First-principles data

We ran HSE06-D3(BJ)//r2SCAN+rVV10 with a CCSD(T) cluster correction on the etch step (*O)3SiH + HF(g) + H2O(g) → (*O)2SiHF + *OH + H2O(g) (HF breaking the Si-O back bond, with H2O as the proton's relay) on α-cristobalite SiO₂(101) with 4.9 Si-H per nm² (1.63 nm² cell) (remark: not checked against measurements; a better way to the gas may need less) and found that its desorption energy of the gaseous product is 0.45 eV.
We ran r²SCAN on an O atom (bonded to 3 In; 2.94 Å from the defect) at interstitial H (charge -1; as H on metal; nearest metals In at 1.9 Å, In at 2.7 Å, In at 2.9 Å, In at 3.1 Å and In at 3.2 Å) in amorphous form of In₂O₃ (remark: not checked against measurements; a learned potential made the glass; usually not the lowest form at this charge; without the cell's charged background, about 0.2 eV higher per unit of positive charge; with the core hole its sign may differ) and found that its initial-state O 1s binding-energy shift (relative to its element's mean in the defect-free film) is -0.64 eV and its initial-state O 1s binding-energy shift (relative to the same atom without the defect) is -0.24 eV.
When As on O's site in monoclinic HfO2 (space group P21/c) (threefold O site, charge +5, As relaxed off the site, like an interstitial beside a vacancy, no free-carrier scattering, 1e20 defects/cm³, averaged over directions) is calculated with PBEsol (partly with r2SCAN force constants) + T-matrix and Boltzmann transport (remark: the same calculation in r2SCAN missed its lab check on dopants that give free carriers; the defect's scattering is probably a little low; the host's anharmonic force constants fit less well than usual), the lattice thermal conductivity at 300 K (with only the defect's force-constant change) is 8.46 W/(m K).
We ran r2SCAN on HSE06 geometries on Cl on C's site next to vanadium (V, which isn't a vacancy) on Si's site in 4H-SiC (space group P63mc) (4H polytype, charge -1, spin 3/2, on the hexagonal site of C and the hexagonal site of Si, about Cs symmetry, nucleus: Si with 4 C at 1.84 to 1.91 Å, 2.78 Å from the atom with the most spin) and found that its net spin on the atom (in its Voronoi cell) is 0.071 electrons.
When gaseous LaCl2(NHMe) (name: dichloro(methylamido)lanthanum) is calculated with G0W0@ωB97X-D3(BJ)//ωB97X-D3(BJ) (remark: not checked against measurements), the binding energy of occupied level 1 (counted from the highest, with levels of like energy grouped) is 9.1 eV, the binding energy of occupied level 2 (counted from the highest, with levels of like energy grouped) is 10.7 eV, the binding energy of occupied level 3 (counted from the highest, with levels of like energy grouped) is 11.0 eV, the binding energy of occupied level 4 (counted from the highest, with levels of like energy grouped) is 11.2 eV, the binding energy of occupied level 5 (counted from the highest, with levels of like energy grouped) is 11.3 eV and the binding energy of occupied level 6 (counted from the highest, with levels of like energy grouped) is 11.8 eV.
When the reaction O2* → 2 O* on Ru(10-15) precovered with 2.2 tmm per nm² (1.35 nm² cell, tmm: trimethylenemethane) is calculated with optB88-vdW//rev-vdW-DF2 (remark: not checked against measurements; the layer rearranges into a lower form than its reference; an adsorbed state may be short-lived; it may split as it lands; the search may have missed a lower arrangement of the layer), the reaction energy (each species adsorbed separately) is -3.54 eV.
When the Al cluster of 5 atoms on β-Si₃N₄(101̄0) carrying 4.5 NH₂/nm² and 4.5 NH/nm² (lowest form found, unreacted with the surface) is calculated with r2SCAN+rVV10 (remark: this method missed its lab check), the energy per atom relative to the bulk metal is 1.30 eV, the binding energy per atom against free atoms (positive if bound) is 2.44 eV and the energy to split into adsorbed clusters of 3 and 2 atoms is 1.75 eV.
When the C–Mg complex (C_Al–Mg_Al) in corundum (Al₂O₃) (charge +1, spin 1/2, about C1 symmetry, nucleus: Mg with 6 O at 1.94 to 2.27 Å, part of the defect, 1.96 Å from the atom with the most spin) is calculated with PBEsol on HSE06 geometries (remark: the isotropic part lacks core polarization), the isotropic ²⁵Mg hyperfine coupling a is 2.52 MHz and the axial ²⁵Mg hyperfine coupling b (A∥ = a + 2b) is -0.26 MHz.
We ran r2SCAN with HSE06 band edges on a K-on-Hf substitution in HfZrO₄ (space group P2₁) (an ordered alloy) (remark: the host's gap may be too narrow; the carriers probably lie mostly on the host's atoms) and found that its transition level above valence band (+2/+1) is 0.81 eV, its transition level below conduction band (+2/+1) is 4.89 eV, its transition level above valence band (+1/-1) is 1.12 eV and its transition level below conduction band (+1/-1) is 4.58 eV.
We ran DD-PBE0 on HSE06 geometries on a Pt-on-Ga substitution in zinc-blende GaP (space group F4̄3m) (charge +1, spin 1, about Cs symmetry, nucleus: P with 4 Ga at 2.35 to 2.36 Å, 5.96 Å from the atom with the most spin, mean of 2 alike) (remark: the ground state is unsure; the isotropic part lacks core polarization) and found that its isotropic ³¹P hyperfine coupling a is 15.7 MHz and its axial ³¹P hyperfine coupling b (A∥ = a + 2b) is 7.55 MHz.
We ran PBE0-D3(BJ)//ωB97X-D3(BJ) on the gas-phase ligand exchange Ta((CH3)3CN)(N(CH3)2)3 + SiH(CH3)3 → TaH((CH3)3CN)(N(CH3)2)2 + Si(CH3)3(N(CH3)2) (remark: not checked against measurements) and found that its reaction enthalpy at 298 K is 36.7 kJ/mol.
We ran r²SCAN on the Al–Si complex (Al_Ge–Si_Ge) in α-quartz GeO₂ (charge -1, C1 symmetry, local vibrational mode: the 6th highest of 11, in a phonon gap) (remark: may lie within the host's longitudinal optical band) and found that its share of the mode's kinetic energy (on the defect's Si) is 0.27, its share of the mode's kinetic energy (on an O 1.64 Å from the defect's Si, the higher in share of 2 such) is 0.18, its share of the mode's kinetic energy (on an O 1.64 Å from the defect's Si, the lower in share of 2 such) is 0.10, its share of the mode's kinetic energy (on the defect's Al) is 0.10, its share of the mode's kinetic energy (on a nearby Ge) is 0.09 and its share of the mode's kinetic energy (on an O 1.75 Å from the defect's Al, the higher in share of 2 such) is 0.04.
We ran rev-vdW-DF2 on In at the coherent Cu(111)/bilayer h-BN interface (one solute atom per 0.66 nm², matched at 1:1 surface cells, rotated by 0°, BN strained by 0.7% and 0.7%) (remark: not checked against measurements; an idealized interface, with no sites tried inside the BN) and found that its segregation energy from a substitutional site in bulk Cu (negative if bound) (most stable site) is -0.81 eV.
We ran PBEsol ΔSCF on r2SCAN geometries on Li on Al's site next to S on N's site in wurtzite AlN (space group P63mc) (charge -1, atom: Al with 3 N at 1.86 to 1.87 Å and 1 S at 2.18 Å, 2.2 Å from the defect) (remark: such values missed their lab check, which had only other elements) and found that its core-level Al 2p binding-energy shift (relative to the perfect crystal) is -0.34 eV.
We ran HISS on interstitial H near the interface of SiO2 on the polar faces of Al0.25Ga0.75N (1.0 Å into the amorphous SiO2 from interface 1, the metal face, (0001), of Al0.25Ga0.75N against SiO2, bonded to 1 O at charge +1, bonded to 1 Ga at charge -1) (remark: one site in one model; the same calculation in HSE06 missed its lab check) and found that its transition level above valence band of Al0.25Ga0.75N (+1/-1) is 3.24 eV.
When a C atom (bonded to H and 2 C, and to Ta of the surface; C-C 1.49 Å, C-surface Ta 2.29 Å; one of 2 alike) of intact adsorbed benzene on TaN(100) (cubic, clean, distorted) (coverage 0.65 per nm²) is calculated with PBEsol ΔSCF on r2SCAN+rVV10 geometries (remark: its lab check passed, but had no case like this; the thin slab distorts; the surface is metastable, as it has a lower form; the slab is probably too thin, so it may be 0.4 eV off), the core-level C 1s binding energy (from the Fermi level, calibrated to one measured line) is 284.23 eV.
We ran RPBE//r2SCAN+rVV10 on the reaction O-SnBr3* + H2O → O-SnBr2(OH)* + HBr (co-reactant's ligand exchange; following O-H* + SnBr4 → O-SnBr3* + HBr; the grafted Sn is bonded to one O and one OH of the surface) on hydroxylated wurtzite ZnO(0001), with 5.6 bridging OH per nm² (1.08 nm² cell) (remark: not checked against measurements; the polar slab has an unscreened field; the reference surface relaxed to a lower form) and found that its adsorption energy before reaction (negative if bound) is -0.68 eV.
We ran transition-state theory with Eckart tunneling on PBE0-D3(BJ)//ωB97X-D3(BJ) on the vapor-phase conversion of Pt(PF₃)₃ and N₂O to PtO(PF₃)₃ and N₂ via oxygen transfer (remark: the same calculation in ωB97M-V missed its lab check on rates; needs a change of spin, so may be far slower; a path in another spin may be far faster; strong spin-orbit coupling is left out; a far lower saddle may exist) and found that its log10 of the rate constant in cm³ molecule⁻¹ s⁻¹ (100 °C, triplet path, high-pressure limit) is -48.9, its log10 of the rate constant in cm³ molecule⁻¹ s⁻¹ (200 °C, triplet path, high-pressure limit) is -41.3, its log10 of the rate constant in cm³ molecule⁻¹ s⁻¹ (300 °C, triplet path, high-pressure limit) is -36.3 and its log10 of the rate constant in cm³ molecule⁻¹ s⁻¹ (400 °C, triplet path, high-pressure limit) is -32.7.
When Al(CH3CH(CH2)CH3)Cl2 adsorbed on Al/Cu-terminated η2-CuAl(001) (axes b < c < a) is calculated with detailed balance with unit sticking on r2SCAN+rVV10//rev-vdW-DF2 (remark: the same calculation in rev-vdW-DF2 missed its lab check on binding energies), the log10 of the desorption rate constant in s⁻¹ (200 °C) is -6.8, the log10 of the desorption rate constant in s⁻¹ (300 °C) is -2.5 and the log10 of the desorption rate constant in s⁻¹ (400 °C) is 0.5.
When interstitial hydrogen near the interface between Si₃N₄ and Si(001) (0.4 Å into the amorphous Si3N4 from interface 1, bonded to 1 N at charge +1, bonded to 1 Si at charge -1) is calculated with r²SCAN (remark: one site in one model; its rebonding leaves an atom further out short of a bond; its depth differs with its charge; the same calculation in HSE06 missed its lab check), the effective correlation energy U (charge 0) is -1.10 eV.
We ran r²SCAN on an O atom (bonded to 2 In and 2 Zn; 3.16 Å from the defect) at an O vacancy with one H 2.4 Å away (charge -1; as H on metal; the missing O was bonded to 2 In and 2 Zn; the metals nearest to the vacant site are In at 1.8 Å, Zn at 2.2 Å, In at 2.4 Å, Zn at 2.4 Å and Zn at 3.5 Å) in amorphous indium-zinc oxide (1:2 In:Zn) (remark: such values missed their lab check; a learned potential made the glass; it may ionize in a larger cell; metals trap two of the electrons, and in HSE06 such forms are almost never as stable as charge +1) and found that its quadrupole coupling C_Q of ¹⁷O is 1.05 MHz and its field-gradient asymmetry η is 0.23.
When a W-on-Ni substitution in cubic NiSi₂ (space group Fm3̄m) is calculated with PBEsol on r2SCAN geometries (remark: not checked against measurements), the solution energy (against bulk W and bulk Ni) is 2.20 eV.
When SiH2I adsorbed on Ni-terminated δ-Ni2Si(100) (axes b < a < c) precovered with 2.9 PF3 per nm² (1.05 nm² cell) is calculated with optB88-vdW//rev-vdW-DF2 (remark: the same calculation in rev-vdW-DF2 missed its lab check on clean surfaces; the layer rearranges into a higher form than its reference, and a lower one may exist), the formation energy (against SiH4(g), HI(g) and H2(g)) is -2.54 eV.
When bond cleavage in SiH₄* to yield SiH₃* and H* on Mo(110) with an acetylacetonate adlayer of 1.7 ligands nm⁻² (1.75 nm² cell, acac: acetylacetonate) is calculated with harmonic transition-state theory on optB88-vdW//rev-vdW-DF2 (remark: the same calculation in rev-vdW-DF2 missed its lab check on clean surfaces' barriers; the search may have missed a lower arrangement of the layer; no saddle, as the path falls straight to the products), the log10 of the reaction probability per collision from the gas (300 °C, if the layer doesn't block it) is 0.0.
When an O atom (bonded to 3 In and 1 Ga at 1.87 to 2.31 Å) in amorphous indium-gallium oxide (2:1 In:Ga) (defect-free, quenched sample 3) is calculated with LAK on r2SCAN geometries (remark: such values missed their lab check; a learned potential made the glass; the sign means little, as η is near 1), the quadrupole coupling C_Q of ¹⁷O is 2.72 MHz.
We ran PBE0-D3(BJ)/SMD//B3LYP-D4 on aqueous Si–Si hydrolysis of the silicon model cluster Si(OH)₃–SiH₂SiH₃ (3 further explicit waters, in pure water, an alternative to the lowest path found, associative path) (remark: this method missed its lab check) and found that its Gibbs energy barrier at 25 °C (largest rise from the reactants or any minimum reached first) is 92.7 kJ/mol.
We ran rev-vdW-DF2 on SiCl₂* dissociation into SiCl* and Cl* on Si-terminated Mo₃Si(110) with 14.8 preadsorbed F atoms per nm² (1.35 nm² cell) (remark: this method missed its lab check on clean surfaces' barriers; the layer has a lower arrangement that the search missed; the barrier may be too high, as the path starts above the reactants' lowest state; the surface itself rearranges; counts from the reactant's rearranged layer; the top may be too high, as its layer is in a higher form than the reactant's; may include a further rebuilding of the surface; any barrier to entering the layer is left out; only an estimate, as no saddle converged) and found that its energy of the transition state relative to the gas-phase reactant is -0.37 eV.
When an interstitial Pt atom in zinc-blende ZnS (in the lowest form on its migration path) is calculated with r²SCAN (remark: not checked against measurements), the relaxation volume (charge 0) is 23.0 Å³.
We ran PBEsol on rescaled r2SCAN geometries on cleavage along the (101̄1) plane of rhombohedral Bi (space group R3̄m) (A7 structure, cut between atomic planes 2.01 Å apart) (remark: not checked against measurements) and found that its rigid work of separation (both faces together, unrelaxed) is 1.217 J/m² and its peak traction (in rigid separation, estimated at r2SCAN's peak opening) is 7.14 GPa.
When a Zn atom (bonded to 4 O at 1.95 to 2.07 Å) (the higher in coupling of 2 such) in amorphous In-Zn oxide (In:Zn = 1:1) (defect-free, quenched sample 5) is calculated with r2SCAN with semicore states (remark: such values missed their lab check; a learned potential made the glass), the quadrupole coupling C_Q of ⁶⁷Zn is -17.7 MHz.
We ran HISS + transition-state theory with a kT/h prefactor on O vacancy in the vicinity of the a-Al₂O₃/a-ZrO₂ interface (0.9 Å into the amorphous Al2O3 from interface 1, total charge +2, reaction: H in the O vacancy + H on a nearby anion → the vacancy + H2) (remark: one path at one site in one model; an end point may not be fully relaxed; may include a change elsewhere in the stack; the products have a lower arrangement; not checked against measurements) and found that its log10 of the zero-point-corrected reverse rate per second (at 125 °C) is 1.4 and its log10 of the zero-point-corrected reverse rate per second (at 400 °C) is 6.4.
We ran rev-vdW-DF2 on Al(C₂H₅)₂F on Al-terminated D0₂₃-ZrAl₃(110) (remark: this method missed its lab check; some starts fell apart, so it may be short-lived) and found that its adsorption energy (negative if bound) is -1.69 eV and its formation energy (against Al(s), CH4(g), HF(g) and H2(g)) is -0.18 eV.